First-principles data

formula	symmetry	system	theory	result
Ga4In8Bi4O21	Cm	(010)-oriented surface	DFT-PBEsol	surface energy 0.97 J/m²
NbFeSb	F-43m	temperature: 300, bands: hse06, carriers: electrons, doping: 19	AMSET without the carriers' screening of phonons (r2SCAN's bands fitted to HSE06's, with spin-orbit coupling)	mobility of electrons at 300 K by AMSET 394 cm²/(V s); mobility of electrons at 300 K by AMSET along the second-best axis 394 cm²/(V s); share of polar phonons in the pure crystal's scattering of electrons at 300 K 78 %; rate at which polar phonons scatter electrons in the pure crystal at 300 K 10.7 per ps; mobility with 10¹⁹ electrons per cm³ at 300 K by AMSET 266 cm²/(V s); conductivity with 10¹⁹ electrons per cm³ at 300 K by AMSET 427 S/cm